Calculated properties

Compound; Case; Method; Remark; Result
gas-phase ligand exchange NbCp(CO)4 + AlCl3 → NbCl(CO)4 + AlCpCl2; -; ωB97X-D3(BJ); -; "entropy of reaction at 298 K and 1 bar 19.0 J/(mol K); vibrational zero-point term in Δ_rH -1.3 kJ mol⁻¹"
gas-phase ligand-exchange reaction CrO2Cl2 + AlI3 → CrO2ClI + AlClI2; -; ωB97X-D3(BJ); -; "entropy of reaction at 298 K and 1 bar 18.7 J/(mol K); vibrational zero-point term in Δ_rH -0.3 kJ mol⁻¹"
the gas-phase oxidative addition Ir(MeCp) + H2S → IrH(MeCp)(SH); -; ωB97X-D3(BJ); -; "entropy of reaction at 298 K and 1 bar -172.9 J/(mol K); vibrational zero-point term in Δ_rH 13.6 kJ mol⁻¹"
gas-phase ligand-exchange reaction GeCl4 + GeH4 → GeHCl3 + GeH3Cl; -; ωB97X-D3(BJ); -; "entropy of reaction at 298 K and 1 bar 28.0 J/(mol K); vibrational zero-point term in Δ_rH 4.1 kJ mol⁻¹"
gas-phase proton-transfer reaction B(CH3)2(OH) + H2O → B(CH3)(OH)2 + CH4; -; ωB97X-D3(BJ); -; "entropy of reaction at 298 K and 1 bar -16.4 J/(mol K); vibrational zero-point term in Δ_rH 5.1 kJ mol⁻¹"
gas-phase ligand exchange Ru(CH3)Cp(CO)2 + AlCl3 → Ru(CH3)Cl(CO)2 + AlCpCl2; -; ωB97X-D3(BJ); -; "entropy of reaction at 298 K and 1 bar 47.0 J/(mol K); vibrational zero-point term in Δ_rH -2.5 kJ mol⁻¹"
formation of CH3SiH(CH3)SiCl2CH3 from SiH(CH3)3 and SiCl2 via gas-phase insertion; -; ωB97X-D3(BJ); -; "entropy of reaction at 298 K and 1 bar -154.5 J/(mol K); vibrational zero-point term in Δ_rH 6.3 kJ mol⁻¹"
gas-phase oxidative addition CuCp + CH4 → CuH(CH3)Cp; -; ωB97X-D3(BJ); "a species has a lower, rearranged form; a species is a high-lying triplet, not what would really form"; "entropy of reaction at 298 K and 1 bar -81.6 J/(mol K); vibrational zero-point term in Δ_rH -14.6 kJ mol⁻¹"
the gas-phase ligand exchange RuF5 + SiH2I2 → RuF4I + SiH2FI; -; ωB97X-D3(BJ); -; "entropy of reaction at 298 K and 1 bar 4.9 J/(mol K); vibrational zero-point term in Δ_rH 0.7 kJ mol⁻¹"
silyl-transfer reaction Ta(CH3)3Cl2 + Si2H6 → Ta(SiH3)(CH3)2Cl2 + SiH3CH3 in the gas phase; -; ωB97X-D3(BJ); -; "entropy of reaction at 298 K and 1 bar 9.5 J/(mol K); vibrational zero-point term in Δ_rH 2.7 kJ mol⁻¹"
the gas-phase reaction HfCl4 + SiH(OSiH3)3 → HfHCl3 + SiCl(OSiH3)3; "second reactant: a molecular model of a hydride; surface modeled: silica"; ωB97X-D3(BJ); -; entropy of reaction at 298 K and 1 bar 23.4 J/(mol K)
gas-phase silylation Ru(C2H5)Cp(CO)2 + SiH2Cl2 → Ru(SiHCl2)Cp(CO)2 + C2H6; -; ωB97X-D3(BJ); -; "entropy of reaction at 298 K and 1 bar -25.8 J/(mol K); vibrational zero-point term in Δ_rH 5.7 kJ mol⁻¹"
gas-phase protolysis Ti(N(CH3)2)3Cp + CH3OH → Ti(N(CH3)2)2(CH3O)Cp + HN(CH3)2; -; ωB97X-D3(BJ); -; "entropy of reaction at 298 K and 1 bar 4.7 J/(mol K); vibrational zero-point term in Δ_rH 2.9 kJ mol⁻¹"
gas-phase proton-transfer reaction Nb(CH3O)5 + N2H4 → Nb(NH2NH)(CH3O)4 + CH3OH; -; ωB97X-D3(BJ); -; "entropy of reaction at 298 K and 1 bar -11.0 J/(mol K); vibrational zero-point term in Δ_rH -1.4 kJ mol⁻¹"
gas-phase proton-transfer reaction HfCl3F + HF → HfCl2F2 + HCl; -; ωB97X-D3(BJ); -; "entropy of reaction at 298 K and 1 bar 7.0 J/(mol K); vibrational zero-point term in Δ_rH -4.5 kJ mol⁻¹"
the gas-phase protolysis GeH4 + CH3CH2OH → GeH3OCH2CH3 + H2; -; ωB97X-D3(BJ); -; "entropy of reaction at 298 K and 1 bar -21.4 J/(mol K); vibrational zero-point term in Δ_rH -15.7 kJ mol⁻¹"
gas-phase ligand-exchange reaction IrH2F4 + SiH4 → IrH3F3 + SiH3F; -; ωB97X-D3(BJ); "a species has a lower, rearranged form; a species is a high-lying quartet, not what would really form"; "entropy of reaction at 298 K and 1 bar 22.5 J/(mol K); vibrational zero-point term in Δ_rH 3.7 kJ mol⁻¹"
the gas-phase ligand exchange Ir(acac)(CO)2 + BCl3 → IrCl(CO)2 + BCl2OC(CH3)(CHC(CH3)(O)); acac: acetylacetonate; ωB97X-D3(BJ); -; entropy of reaction at 298 K and 1 bar 19.6 J/(mol K)
the gas-phase ligand exchange IrCl3 + AlH(CH3)2 → IrHCl2 + Al(CH3)2Cl; -; ωB97X-D3(BJ); -; "entropy of reaction at 298 K and 1 bar -0.9 J/(mol K); vibrational zero-point term in Δ_rH 3.0 kJ mol⁻¹"
the gas-phase ligand exchange WO(CH3)Cl3 + Al(CH3)3 → WO(CH3)2Cl2 + Al(CH3)2Cl; -; ωB97X-D3(BJ); -; "entropy of reaction at 298 K and 1 bar 1.4 J/(mol K); vibrational zero-point term in Δ_rH 5.0 kJ mol⁻¹"
silyl-transfer reaction In(CH3)3 + Si2Cl6 → In(SiCl3)(CH3)2 + SiCl3CH3 in the gas phase; -; ωB97X-D3(BJ); -; "entropy of reaction at 298 K and 1 bar 1.1 J/(mol K); vibrational zero-point term in Δ_rH 4.6 kJ mol⁻¹"
gas-phase reaction between Al(C2H5)3 and CF3 yielding Al(C2H4)(C2H5)2 and CHF3 by abstraction; -; ωB97X-D3(BJ); -; "entropy of reaction at 298 K and 1 bar -10.0 J/(mol K); vibrational zero-point term in Δ_rH 2.7 kJ mol⁻¹"
gas-phase ligand-exchange reaction BCl(CH3)2 + Al(CH3)3 → B(CH3)3 + Al(CH3)2Cl; -; ωB97X-D3(BJ); -; "entropy of reaction at 298 K and 1 bar -5.7 J/(mol K); vibrational zero-point term in Δ_rH 3.6 kJ mol⁻¹"
gas-phase proton-transfer reaction SiH2Cl2 + H2 → SiH3Cl + HCl; -; ωB97X-D3(BJ); -; "entropy of reaction at 298 K and 1 bar 20.2 J/(mol K); vibrational zero-point term in Δ_rH 6.6 kJ mol⁻¹"